{"formula": "RbNbB6O12", "sg": "R-3c", "xc": "r²SCAN+rVV10", "density [g/cm3]": 3.18, "energy above the lowest-energy combination of other phases [meV/atom]": 38, "atomization energy per atom [eV per atom]": 6.63}